1. PdPt<sub>5</sub>Bi (P4/mmm): r²SCAN Bader partial charge averaged over Pd sites 0.19 e, Bader partial charge averaged over Pt sites -0.22 e, Bader partial charge averaged over Bi sites 0.91 e
2. AgZnAl<sub>2</sub> (C2/m): r²SCAN Bader partial charge averaged over Ag sites -0.97 e, Bader partial charge averaged over Zn sites -0.44 e, Bader partial charge averaged over Al sites 0.71 e
3. MnFeGa (Pnma): r²SCAN Bader partial charge averaged over Mn sites 0.40 e, Bader partial charge averaged over Fe sites -0.15 e, Bader partial charge averaged over Ga sites -0.24 e
4. Na<sub>3</sub>Cu<sub>2</sub>O<sub>4</sub> (P2<sub>1</sub>/c): r²SCAN Bader partial charge averaged over Na sites 0.87 e, Bader partial charge averaged over Cu sites 1.09 e, Bader partial charge averaged over O sites -1.20 e
5. Ni<sub>10</sub>SnP<sub>3</sub> (P-3m1): r²SCAN Bader partial charge averaged over Ni sites 0.07 e, Bader partial charge averaged over Sn sites 0.52 e, Bader partial charge averaged over P sites -0.42 e
6. Ni3Rh3Pt (R-3): r²SCAN Bader partial charge averaged over Ni sites 0.22 e, Bader partial charge averaged over Rh sites -0.06 e, Bader partial charge averaged over Pt sites -0.48 e
7. L12 MgAg<sub>3</sub>: r²SCAN Bader partial charge averaged over Mg sites 1.57 e, Bader partial charge averaged over Ag sites -0.52 e
8. YAgAu2 (Fm-3m): r²SCAN Bader partial charge averaged over Y sites 1.84 e, Bader partial charge averaged over Ag sites -0.05 e, Bader partial charge averaged over Au sites -0.89 e
9. orthorhombic Ba₃UTe₇ (Imm2): r²SCAN+rVV10 Bader partial charge averaged over Ba sites 1.39 e, Bader partial charge averaged over U sites 1.79 e, Bader partial charge averaged over Te sites -0.85 e
10. RaCu<sub>3</sub>O<sub>4</sub> (Cmmm): r²SCAN+U Bader partial charge averaged over Ra sites 1.63 e, Bader partial charge averaged over Cu sites 1.08 e, Bader partial charge averaged over O sites -1.22 e
11. La<sub>8</sub>P<sub>3</sub>Te<sub>3</sub>S (R-3m): r²SCAN+rVV10 Bader partial charge averaged over La sites 1.45 e, Bader partial charge averaged over P sites -1.94 e, Bader partial charge averaged over Te sites -1.40 e, Bader partial charge averaged over S sites -1.54 e
12. K<sub>2</sub>BaCdBi<sub>2</sub> (Pmc2<sub>1</sub>): r²SCAN+rVV10 Bader partial charge averaged over K sites 0.72 e, Bader partial charge averaged over Ba sites 1.25 e, Bader partial charge averaged over Cd sites 0.06 e, Bader partial charge averaged over Bi sites -1.38 e